At the r2SCAN level, Mg<sub>4</sub>Ru<sub>2</sub>GeSi (space group No. 187) shows an average Mg Bader charge of 1.52 e, an average Ru Bader charge of -2.54 e, an average Ge Bader charge of -0.60 e and an average Si Bader charge of -0.38 e. At the r2SCAN level, SrNbTeO<sub>6</sub> (space group No. 163) shows a L* of 56, an a* of 3, a CIELAB b* of 42 and a CIELAB chroma of 42. At the r²SCAN shifted to the HSE06 gap level, Y(CN<sub>2</sub>)F (space group No. 63) shows a refractive index at 589 nm for light polarized along a of 1.81, an index of refraction along b at a wavelength of 589 nm of 2.33 and a refractive index along the c axis at 589 nm of 1.89. At the r2SCAN level, Ca<sub>2</sub>AuSn (space group No. 225) shows a formation enthalpy of -0.76 eV/atom.